formula, space group, theory, result
La4RhPt, P21/m, r²SCAN, N(EF) including spin-orbit coupling 0.98 per eV per atom; atomisation energy per atom including spin-orbit effects 5.02 eV per atom
Co3Sn4, R-3m, r²SCAN, N(EF) including spin-orbit coupling 0.40 per eV per atom